ordered CdSe<sub>0.5</sub>S<sub>0.5</sub> (#141) by r²SCAN => D<sub>calc</sub> 6.45 g/cm3, formation energy with respect to competing phases 100 meV/atom, E<sub>coh</sub> per atom 2.59 eV atom⁻¹
Mo<sub>5</sub>In<sub>2</sub>O<sub>10</sub> (#12), NM calculation by r²SCAN => mean atomic volume 11.7 Å3/atom
indium orthovanadate (0 1 1) surface (#63) by r²SCAN => adsorption energy of the undissociated H<sub>2</sub> molecule with the r²SCAN meta-GGA -0.18 eV
BaPbAl<sub>4</sub>O<sub>14</sub>B<sub>4</sub> (#148) by r²SCAN => elongation of the equilibrium crystal shape 1, Wulff shape flatness 2.18, largest {hkl} Wulff area fraction 53 %, Wulff-averaged surface energy 0.67 J m-2, E<sub>form</sub> (5 nm NP) -2.771 eV atom⁻¹, equilibrium crystal shape (ECS) sphericity Ψ 0.80
Cd<sub>4</sub>Te<sub>2</sub>SeS (#82) by r²SCAN+rVV10 => bulk elastic modulus 50 GPa
NiTa (#166) by r²SCAN => v<sub>F</sub> (rms) 1.49 10⁵ m/s, plasma frequency along the a axis 1.99 eV, intraband plasma frequency for b-axis polarisation 1.99 eV, ħω_p,c 1.52 eV
BaSrIr (F-43m) by r²SCAN+rVV10 => D<sub>calc</sub> 7.18 g/cm3, formation energy with respect to competing phases 121 meV/atom, E<sub>coh</sub> per atom 4.03 eV atom⁻¹, D(E<sub>F</sub>) 0.91 per eV per atom
SrLi<sub>2</sub>O<sub>2</sub> (#164) by r²SCAN => elastic shear modulus 54 GPa, elastic modulus 133 GPa